GGA-PBEsol predicts that a single Ru adatom on Si(100)-(2×1), with one OH and one H on each dimer, and every OH on the same side of the row (including any reaction with the surface) (remark: the same calculation in r2SCAN+rVV10 missed its lab check; may include a change of the surface itself; an atom lies within the surface; it reacts with the surface, and a lower structure may well be missing) has an adatom adsorption energy vs. free atom, sign chosen so that positive means bound of 6.84 eV.